Simulation summary

Crystal & Case & Method & Remark & Result \\
\hline
interstitial O at the Σ75 (3 $\bar{4}$ 0)/(2 $\bar{1}$1 10) 52.2° asymmetric grain boundary in CsCl-type NiAl & stability rank 3 (of 141 sites, from the most stable down) by ML interatomic potential, 0.81 solute atoms per nm² of area & PBEsol + Landauer transport & the same calculation in r2SCAN missed its lab check on pure metals' clean boundaries; may depend on the cell's size; may not be converged & solute-induced increase in specific grain boundary resistance 0.083 fΩ m²; ASR (area-specific resistance) 0.772 fΩ m²; mean electron reflectivity seen from the (3 $\bar{4}$ 0) grain 44.2 %; mean electron reflectivity seen from the (2 $\bar{1}$1 10) grain 44.6 %; Landauer conductance per unit area 0.5750 ×10¹⁵ S/m² \\
silicon impurity in the Σ = 5 (001) twist grain boundary of bcc molybdenum & Mo-site substitution, solute areal density 1.01 nm⁻² & PBEsol + Landauer transport & the same calculation in r2SCAN missed its lab check on pure metals' clean boundaries; may not be converged & solute-induced increase in specific grain boundary resistance 0.010 fΩ m²; ASR (area-specific resistance) 1.08 fΩ m²; electron reflection coefficient R (mean) 57.9 %; Landauer conductance per unit area 0.5362 ×10¹⁵ S/m² \\
oxygen at the Σ5 [001](210) symmetrical tilt grain boundary in fcc copper & interstitial solute, areal density 3.5 nm⁻² & r²SCAN + Landauer transport & this method missed its lab check on pure metals' clean boundaries & solute-induced increase in specific grain boundary resistance 0.47 fΩ m²; ASR (area-specific resistance) 0.612 fΩ m²; electron reflection coefficient R (mean) 41.4 %; Landauer conductance per unit area 0.6774 ×10¹⁵ S/m² \\
Al substituting for Ni at the (110) twin boundary in MnP-type NiSi & 1.47 solute atoms per nm² & PBEsol + Landauer transport & the same calculation in r2SCAN missed its lab check on pure metals' clean boundaries; may not be converged & solute-induced increase in specific grain boundary resistance 0.010 fΩ m²; ASR (area-specific resistance) 1.15 fΩ m²; electron reflection coefficient R (mean) 41.6 %; Landauer conductance per unit area 0.3605 ×10¹⁵ S/m² \\